compound; space group; system; method; remark; result
tetragonal Ag2Cu2O3; I41/amd; -; r²SCAN+U; -; "largest atom-resolved magnetic moment 0.63 Bohr magnetons; volume magnetization μ0M 0.00 T; energy gain of the FM state over the most stable alternative spin configuration -27 meV per magnetic atom"
cubic Sc12Ni6Al; Im-3; -; r2SCAN meta-GGA; -; mean atomic volume 19 Å^3/atom
orthorhombic BaNiO2; Cmcm; -; a photodiode's simulation (drift-diffusion, with HSE06's gap and AMSET on r²SCAN+U's bands); -; "photodiode 3 dB bandwidth 2.37 GHz; η × f_3dB 0.53 GHz; photodiode saturation current density 2708.5 A/cm²"
hexagonal Ta2GeC; P63/mmc; (10-10) slab; r2SCAN meta-GGA; -; work function φ 4.0 eV
hexagonal Sb3OSe3; P63/m; -; r²SCAN+rVV10; -; total magnetic moment per atom 0.0 μB/atom
Cu2S; P43212; -; HSEsol; -; total magnetic moment per atom 0.0 μB/atom
hexagonal Ca3CrSe5; P63/mcm; -; r2SCAN meta-GGA; -; "theoretical density 4.63 g/cm³; energy above the convex hull of competing phases 155 meV atom⁻¹; cohesive energy of the solid 4.12 eV atom⁻¹; total density of states (TDOS) at EF 0.06 per eV per atom"
tetragonal MgSnP2; I-42d; -; AMSET without the carriers' screening of phonons (r²SCAN's bands fitted to HSE06's, with spin-orbit coupling); -; "μh (AMSET, 600 K) 27 cm²/Vs; peak thermoelectric power factor (PF) for holes calculated with AMSET at 600 K 26.8 μW/(cm K²); S (AMSET, p = 10¹⁹ cm⁻³, T = 600 K) 444 μV K⁻¹; maximum p-type thermoelectric figure of merit at 600 K (assumed κL) 0.83; AMSET-calculated p-type mobility at 600 K along the axis with the second-highest mobility 26 cm²/Vs; polar optical phonon scattering rate of holes in the pure crystal at 600 K 80.6 per ps"
rhombohedral YVNi2Sn2; R3m; (11-20) slab, non-spin-polarized; r2SCAN meta-GGA; -; work function φ 4.1 eV
spiroffite-type Co2Te3O8; -; -; PBEsol+U, on the structure from r²SCAN+U; -; electronic dielectric constant 4.69
monoclinic CaDyScSe4; P2/m; -; fully quasi-harmonic phonons in HSE06 (with r²SCAN's k-mesh correction); -; average linear thermal expansion coefficient at room temperature (HSE06, full QHA) 11.6 ppm/K
double perovskite neodymium magnesium titanate; -; -; r2SCAN meta-GGA; -; "lattice contribution to the thermal conductivity along a at room temperature (Boltzmann transport, r2SCAN functional) 5.92 W m⁻¹ K⁻¹; b-axis κl at room temperature obtained by solving the BTE with the r²SCAN functional 4.76 W m⁻¹ K⁻¹; lattice thermal conductivity κL in the c direction at room temperature from the phonon BTE with the r2SCAN functional 6.20 W m⁻¹ K⁻¹; phonon mean free path at 50% cumulative lattice thermal conductivity at room temperature (BTE, r2SCAN) 81.7 nm; directionally averaged lattice thermal conductivity κl at room temperature for a monoisotopic composition (Peierls–Boltzmann equation, r2SCAN) 5.70 W m⁻¹ K⁻¹; 4-phonon to total scattering rate ratio for heat-carrying modes (phonon BTE, r2SCAN, 300 K) 5.4 %"
orthorhombic Cu2ZnIn2S5; C2221; -; r2SCAN meta-GGA; -; "wavenumber of the strongest IR band 238 cm⁻¹; integrated molar absorption coefficient of the strongest IR line 470 km/mol per formula unit; total integrated infrared absorption intensity per unit volume 11.88 km/mol per Å³; fraction of the total IR intensity in the strongest line 19 %; maximum zone-center phonon frequency without the nonanalytic correction 336 cm⁻¹"
Mg4ZnSe5; Cmc21; -; HSEsol; -; computed band gap 3.3 eV
full-Heusler Sr2AuBi; -; -; r²SCAN+rVV10; -; "shear elastic modulus 24 GPa; elastic modulus 59 GPa"
rhombohedral Ca3MoO6; R-3; -; HSE06 hybrid DFT; -; computed band gap 4.1 eV
orthorhombic PbHgSe; Cmme; -; r²SCAN+rVV10; -; total magnetic moment per atom 0.0 μB/atom
tetragonal CuIn3Sb2Te2; P-4m2; -; HSE06 hybrid DFT; -; mean atomic volume 33 Å^3/atom
orthorhombic Hf2Pt3; Cmcm; -; r²SCAN+rVV10; -; "theoretical density 18.00 g/cm³; energy above the convex hull of competing phases 11 meV atom⁻¹; cohesive energy of the solid 7.53 eV atom⁻¹; total density of states (TDOS) at EF 0.43 per eV per atom"
Sr2FeTaO6; P21/c; -; Boltzmann equation in r²SCAN+U; without scattering by spins; "lattice thermal conductivity anisotropy κ_max/κ_min at room temperature (r2SCAN+U, BTE) 1.28; lowest directional κL at room temperature (r2SCAN+U, phonon BTE) 2.83 W m⁻¹ K⁻¹; mean phonon thermal conductivity κph at room temperature calculated using r2SCAN with a Hubbard U correction 3.28 W m⁻¹ K⁻¹"
triclinic Nb2Sb4O11; P-1; -; G0W0 from r²SCAN (with r²SCAN's spin-orbit coupling added); -; "computed min. direct gap (G0W0, incl. SOC) 4.07 eV; lowest direct bandgap relative to the fundamental bandgap (one-shot GW with spin-orbit interaction) 0.00 eV"
orthorhombic BaZn2Si2O7; Cmcm; -; r2SCAN meta-GGA; -; electronic part of the relative permittivity at the r²SCAN level 2.88
orthorhombic copper niobate; Pbcn; -; Boltzmann equation in r²SCAN+U; -; "relative contribution of phonon coherences to the lattice thermal conductivity at room temperature (BTE, r2SCAN+U) 14.39 %; mean relative phonon linewidth at room temperature (r2SCAN+U) 2.0 %"
rhombohedral AgAl4; R-3m; -; r2SCAN meta-GGA; -; "shear elastic modulus 43 GPa; elastic modulus 112 GPa"